First-principles data

one Ca atom on free-standing monolayer 1H-WSe2 with two Se vacancies, one in each face and as close as they can be, where it lands, in a periodic sheet of 79 atoms
functional: r2SCAN+rVV10
HOMO energy referenced to vacuum at the atom-bearing face: -4.19 eV
lowest unoccupied level relative to vacuum on the atom side: -3.39 eV

Sc single atom on defective free-standing 1H-WSe2 monolayer with one missing W atom, adsorbed state reached from the upper face, periodic substrate layer of 80 atoms
functional: r2SCAN+rVV10
HOMO energy referenced to vacuum at the atom-bearing face: -4.44 eV
lowest unoccupied level relative to vacuum on the atom side: -3.96 eV

one Au atom on free-standing monolayer 1T-SnS2 with two S vacancies, one in each face and as close as they can be, where it lands, in a periodic sheet of 46 atoms
functional: HSE06+rVV10 on r2SCAN+rVV10 geometries
HOMO energy referenced to vacuum at the atom-bearing face: -5.69 eV
lowest unoccupied level relative to vacuum on the atom side: -5.12 eV

free-standing pristine monolayer 1H-MoS2, at 6% biaxial tension
functional: HSE06+rVV10 on r2SCAN+rVV10 geometries
highest occupied molecular orbital (HOMO) energy with respect to vacuum: -6.12 eV
lowest unoccupied level relative to vacuum: -5.25 eV